r2SCAN+rVV10 predicts that the reaction CH3* + H* → CH4(g) (recombinative desorption) at two neighbouring top atoms (Ga-CH3 and Ga-H) on GaN (0001) (otherwise H-covered, in-plane strain: −3.0%) (H on 3 of every 4 surface atoms, 0.99 nm² slab cell) (remark: not checked against measurements) has a reaction energy including product desorption of 2.10 eV, a ΔE(ads. products), pre-desorption reaction energy of 2.14 eV and a ΔE_des of the gaseous product of -0.04 eV.

PW6B95-D3(BJ)//ωB97X-D3(BJ) predicts that the gas-phase addition pathway from MoOF4 + H2O to Mo(OH)2F4 (remark: not checked against measurements) has a H(TS) − H(separated reactants) at 298 K on the singlet (S = 0) surface of 103.5 kJ/mol.

ωB97M-V//ωB97X-D3(BJ) gives electron-impact ion-pair formation from gas-phase SOBr giving SBr⁺ and O⁻ (remark: not checked against measurements) a thermodynamic threshold (T = 0 K) of 12.55 eV.

HSE predicts that a vacancy–vacancy defect pair (V_{N}–V_{Al}) in wurtzite AlN (space group P63mc, No. 186) (charge +3, spin 3/2, about Cs symmetry, nucleus: Al with 4 N at 1.87 to 1.88 Å, 1.88 Å from the atom with the most spin, mean of 2 alike) (remark: a state with opposed spins is lower; the ground state is unsure; the isotropic part lacks core polarization) has a principal ²⁷Al hyperfine coupling of smallest magnitude of -8.74 MHz, an intermediate-magnitude principal value of the ²⁷Al hyperfine tensor of -10.0 MHz and a largest-magnitude principal value of the ²⁷Al hyperfine tensor of -10.3 MHz.

r2SCAN-D4//ωB97X-D3(BJ) gives the gas-phase dissociative ionization e⁻ + CF3CH=CF2 → CF2=CH + CF3⁺ + 2 e⁻ (parent molecule: 1,1,3,3,3-pentafluoropropene) a thermodynamic threshold (T = 0 K) of 13.55 eV.

r2SCAN ΔSCF on r2SCAN+rVV10 geometries gives a surface Ru atom (bonded to 9 Ru, and to C of the adsorbate; level with the adsorbate-free surface's top heavy atom; one of 6 alike) beside reacted InMe3 (split into CH3In (on Ru) and 2 × CH3 (on Ru)) on adsorbate-free Ru(0001) (θ = 0.99 nm⁻²) (remark: its lab check passed, but had no case like this; other products may be lower) a Ru 3d5/2 core-level binding energy relative to E_F (calibrated against one experimental peak) of 279.77 eV, a ΔBE(Ru 3d5/2) vs. the substrate peak of -0.22 eV, a Ru 3d5/2 initial-state shift vs. the substrate line of -0.17 eV and a ΔBE_final(Ru 3d5/2) vs. substrate peak of -0.05 eV.

transition-state theory on rev-vdW-DF2//r2SCAN+rVV10 predicts that the reaction SiMe3(NMe2) → SiMe3* + NMe2* (SiMe3(NMe2) = (dimethylamino)trimethylsilane) on amorphous Al2O3 with 7.2 OH per nm² (1.11 nm² cell, gas at 10 Pa) (remark: this method missed its lab check on sticking probabilities; one patch of a glass that a learned potential made; the slab has a lower form; with estimated vibrations) has a decadic logarithm of the rate coefficient in s⁻¹ for reaction out of the adsorbed state at 250 °C of 0.1.

r²SCAN gives H_O (one H on an O site) in amorphous In-Ga-Zn oxide with In:Ga:Zn = 4:1:1 (mean across sites, E_F at CBM, reservoirs ½O2 and ½H2) (remark: a learned potential made the glass; not checked against measurements) a formation energy at charge +1 of 2.92 eV.

HSE06 ΔSCF on r2SCAN+rVV10 geometries gives a C atom (in C3H9Si; bonded to 3 H and Si; one of 3 alike) of the adsorbed product of the step SiMe3(NMe2) → SiMe3* + NMe2* on clean anatase TiO2(101) surface (θ = 0.86 nm⁻²) (remark: its lab check passed, but had no case like this; the product may have lower forms) a C 1s core ionization energy (relative to the vacuum level of the surface with no adsorbate, calibrated using one experimental peak) of 289.62 eV.

ωB97M-V/SMD//B3LYP-D4 predicts that H3O⁺-assisted hydrolysis of Si(NH2)3–NHCH3 (a cluster mimicking SiCN) at the Si–N bond in water (extra explicit waters: 3, etchant: 1 M, mechanism: associative) (remark: this method missed its lab check) has a product complex (PC) electronic energy relative to infinitely separated reactants of -222.3 kJ/mol.

r2SCAN+rVV10 predicts that 1,5-cyclooctadiene adsorbed on α-cristobalite SiO2(101) with 4.9 single silanols per nm² (undissociated, 0.61 molecules/nm²) has a shortest adsorbate-surface C(ads)···H(surf) contact (non-bonded) of 2.20 Å.

r2SCAN+rVV10//rev-vdW-DF2 predicts that the decomposition of *CCCCC to *CCCC and *C over PtSi(011) with Si termination (axis convention b < a < c) (remark: not checked against measurements) has a reaction energy for separately adsorbed reactants and products of 0.95 eV.

LAK on r2SCAN geometries gives a Zn atom (bonded to 4 O; 3.79 Å from the defect) at an O vacancy (charge +2; the missing O was bonded to 2 In and 2 Zn; nearest metals Zn at 1.8 Å, In at 2.3 Å, Zn at 2.9 Å, In at 2.9 Å and Zn at 3.2 Å) in amorphous indium gallium zinc oxide with an atomic ratio of In:Ga:Zn = 2:1:2 (remark: such values missed their lab check; a learned potential made the glass) a C_Q (e²qQ/h) of ⁶⁷Zn of 19.5 MHz.

r²SCAN gives self-trapped holes (a peroxide at charge +2) in amorphous In-Ga oxide (In:Ga = 2:1) (mean over sites at the top of the valence band) (remark: a learned potential made the glass; not checked against measurements, and a related check on crystals missed) a (0/2+) level's depth below the conduction band minimum of 1.17 eV and a (0/2+) level relative to the valence band maximum of 0.29 eV.

transition-state theory on r2SCAN+rVV10 predicts that the reaction Si3H8(g) → Si2H5* + SiH3* (dissociative adsorption; Si2H5 goes to the Ge atom and SiH3 to the Si atom) at the two atoms of one dimer (bare Si and bare Ge) on otherwise H-covered Si(001)-2×1 (2.36 nm² cell) (remark: this method missed its lab check on barriers) has a decadic logarithm of the rate per available site in 1/s, from the gas phase over the barrier, at 1 Torr and 400 °C of 1.3, a decadic logarithm of the rate per available site in 1/s, from the gas phase over the barrier, at 1 Torr and 600 °C of 1.1, a decadic logarithm of the rate per available site in 1/s, from the gas phase over the barrier, at 1 Torr and 800 °C of 1.1, a decadic logarithm of the rate per available site in 1/s, from the gas phase over the barrier, at 1 Torr and 1000 °C of 1.0, a log10 k_ads→TS (k in s⁻¹) at 400 °C of 9.4 and a log10 k_ads→TS (k in s⁻¹) at 600 °C of 10.1.

transition-state theory on HSE06-D3(BJ)//r2SCAN+rVV10 predicts that H2 adsorbed on Cu2O(100) with 5.6 bridging OH per nm² (a model of copper's native oxide), carrying the product of O-H* + Ru(PhEt)(Et-chd) → O-Ru(PhEt)(Et-chd·H)* (lateral cell area: 1.43 nm²) (remark: not checked against measurements) has an Arrhenius desorption activation energy of the intact molecule at 250 °C of 0.04 eV, a log10 of the rate coefficient for molecular desorption in s⁻¹ at 150 °C of 11.9, a log10 of the rate coefficient for molecular desorption in s⁻¹ at 250 °C of 12.0, a log10 of the rate coefficient for molecular desorption in s⁻¹ at 350 °C of 12.1 and a log10 of the rate coefficient for molecular desorption in s⁻¹ at 450 °C of 12.1.

r2SCAN+rVV10 predicts that a 6-atom In cluster on bare TiN(100) (unreacted with the surface) (remark: this method missed its lab check; a larger cell may hold a lower, longer shape) has an energy of the heaped or upright form less the flat-lying form of 0.27 eV.

scalar-relativistic Hartree-Fock predicts that an isolated pair of neutral H and La atoms (lowest electronic state found, spin-unrestricted) (remark: unlike r2SCAN's) has a number of spin-up minus spin-down electrons with the atoms 0.05 Å apart of 4, a number of spin-up minus spin-down electrons with the atoms 0.07 Å apart of 4, a number of spin-up minus spin-down electrons with the atoms 1.4 Å apart of 0.00, a number of spin-up minus spin-down electrons with the atoms 1.5 Å apart of 0.00 and a number of spin-up minus spin-down electrons with the atoms 1.6 Å apart of 0.00.

CCSD(T)//ωB97X-D3(BJ) gives e + RuCl2 → Cl + RuCl+ + 2e (dissociative ionization, gas phase) (remark: not checked against measurements) a thermodynamic threshold (T = 0 K) of 12.17 eV.

rev-vdW-DF2 gives Al/Sc-terminated Al3Sc(111) with adsorbed CH3NH2 a change in zero-point energy upon adsorption of 0.07 eV, a Bader charge on the adsorbate (net) of -0.02 e, a change in work function due to adsorption of one adsorbate per 1.16 nm² of -0.68 eV and a largest harmonic frequency of the adsorbed species of 3397 1/cm.

TASK gives an O vacancy near the interface of SiO2 on GaN(1-100) (5.4 Å into the amorphous SiO2 from interface 2, at a site bonded to 2 Si) (remark: one site in one model; the same calculation in HSE06 missed its lab check) a +2/0 trap level above the GaN valence band edge of 0.34 eV.

r²SCAN predicts that interstitial P in wurtzite BeO (space group P63mc) (remark: the spin is unsure; a lower state may be missing; this charge state isn't settled) has a P site-projected magnetic moment inside the PAW augmentation sphere, defect charge 0 of 0.38 μ_B.

transition-state theory on HSE06-D3(BJ)//r2SCAN+rVV10 gives the reaction NH3(g) → NH2* + H* (dissociative adsorption) at two neighbouring top atoms (bare Si and bare Si) on H-covered Si(111) surface, apart from the reacting sites (1.15 nm² slab cell) (remark: r2SCAN+rVV10 missed its lab check on barriers) a log10 k_ads→TS (k in s⁻¹) at 400 °C of 9.6, a log10 k_ads→TS (k in s⁻¹) at 600 °C of 10.3, a log10 k_ads→TS (k in s⁻¹) at 800 °C of 10.7 and a log10 k_ads→TS (k in s⁻¹) at 1000 °C of 11.0.

PBE0-D3(BJ) predicts that the gas-phase reaction SiI3OCH(CH2N(CH3)2)(CH3) → CH3N(CH3)CH2CHCH2 + SiI3OH (remark: the same calculation in ωB97M-V missed its lab check on main-group barriers) has an Eyring activation enthalpy at 298 K (single step) of 212.6 kJ/mol and a transition-state entropy relative to reactants at 298 K and 1 bar, one step of 14 J/(mol K).

r2SCAN+rVV10 with PBEsol's Born charges and ε∞ gives NaCl-type MgO (monodomain epitaxial (111) film, misfit strain +2%, R-3m symmetry, a ≤ b ≤ c in pseudocubic notation, at 0 K and constant strain) (remark: not checked against measurements; r2SCAN+rVV10 misses the rise in permittivity seen in real (Be,Mg)O films) a relative permittivity normal to the film between −1 and +1 MV/cm of 10.4, an induced out-of-plane polarisation at a field of 1 MV/cm of 0.83 μC/cm2 and a stored energy density at an out-of-plane field of 1 MV/cm of 0.42 J/cm³.

a mean-field microkinetic model on rev-vdW-DF2 (worse than guessing on published processes) gives Mo growth on Mo(110) by thermal ALD, half-cycle A: MoO2Cl2, half-cycle B: (CH3)2NNH2 (doses: 10 Pa for 2 s then 100 Pa for 10 s, with 5 s purges) (remark: this model missed its lab check; saturation is unsure, as dense layers rebuild the surface; no growth of Mo; that may be false, as this functional puts deposition too far uphill) a net Mo growth per cycle at 200 °C of 0.00 atoms/nm².

r²SCAN gives a Zn atom (bonded to 4 O at 1.89 to 2.31 Å) in amorphous InGaZnO4 with a low mass density of 5.24 g cm⁻³ (defect-free quenched configuration #8) (remark: such values missed their lab check; a learned potential made the glass; the sign means little, as η is near 1) a C_Q (e²qQ/h) of ⁶⁷Zn of 35.2 MHz and an asymmetry parameter η of the electric field gradient tensor of 0.91.

ωB97M-V//PBE0-D3(BJ) predicts that the gas-phase reaction Hf(NMe2)3(NEtMe) → HfH(NMe2)3 + MeN=CHMe (remark: not checked against measurements) has a reaction enthalpy change, ΔH_rxn (298 K) of 170.8 kJ/mol, a ΔG_r at 298 K and 1 bar of 119 kJ/mol, a ΔG_r at 500 K and 1 bar of 82 kJ/mol and a ΔG_r at 700 K and 1 bar of 44 kJ/mol.

ωB97M-V/SMD//B3LYP-D4 gives the aqueous-phase attack of the HF2⁻ ion that cleaves the Si–N bond of Si(NH2)3-NH2 (a cluster representing silicon nitride) (extra explicit waters: 3, etchant: 1 M, mechanism: associative) (remark: this method missed its lab check; ωB97M-V's Si-N barriers are far below those from measured etch rates) a gas-phase electronic energy component of the Gibbs free energy of activation at 25 °C of -3.2 kJ/mol, an implicit-solvent correction to the activation free energy at 25 °C of -37.6 kJ/mol, a ZPE correction to the activation free energy at 25 °C of 21.0 kJ/mol, a thermal enthalpy contribution to the Gibbs free energy of activation at 25 °C of -1.1 kJ/mol and a ΔG‡ − ΔH‡ at 25 °C (entropic term, −TΔS‡) of 52.7 kJ/mol.

r2SCAN+rVV10 predicts that the reaction [C2H3O2]* + Hf(NEtMe)4 → NEtMe* + [C2H3O2]Hf(NEtMe)3 (Hf(NEtMe)4 = tetrakis(ethylmethylamido)hafnium) at a full inhibitor layer of acetic acid (bound by AcOH + NH2* → C2H3O2* + NH3; 4.3 per nm²) on a-Si3N4 with an areal density of 4.3 per nm² for NH2 and 4.3 per nm² for NH (lateral cell area: 1.16 nm²) (remark: not checked against measurements; from a constrained structure, not a true saddle; its edge-sharing tetrahedra may be unusually reactive; one patch of a glass that a learned potential made; the slab has a lower form) has a saddle-point energy relative to the isolated reactants of 1.60 eV.

transition-state theory on optB88-vdW//r2SCAN+rVV10 gives the reaction MoCl5 → MoCl4* + Cl* at a full inhibitor layer of aniline (bound by aniline + OH* → C6H6N* + H2O; 2.7 per nm²) on amorphous MoO3 with 4.1 OH per nm² (a model of molybdenum's native oxide) (1.46 nm² cell, gas at 10 Pa) (remark: not checked against measurements; a structure isn't fully relaxed; from a constrained structure, not a true saddle; one patch of a glass that a learned potential made; the product can fall back, so it assumes a further step that takes 1 s; with estimated vibrations) a log10(net TOF / s⁻¹) at 250 °C, without competing reactions of -3.6, a log10(net TOF / s⁻¹) at 400 °C, without competing reactions of -5.9 and a log10(net TOF / s⁻¹) at 550 °C, without competing reactions of -7.2.

GGA-PBEsol predicts that a 5-atom Au cluster on a single sheet of h-BN (most favorable adsorption geometry found, cluster unreacted with the surface) (remark: the same calculation in r2SCAN+rVV10 missed its lab check) has a cluster binding energy per atom vs. separated adatoms on the surface (positive = bound) of 1.65 eV, a detachment energy of one atom to an isolated adatom of 1.64 eV, a ΔE per atom relative to bulk metal of 1.67 eV, a cohesive energy per atom of the adsorbed cluster, including its bonding to the surface, vs. free atoms (positive = bound) of 2.06 eV and a fragmentation energy, N → 3 + 2 atoms, both fragments adsorbed of 1.43 eV.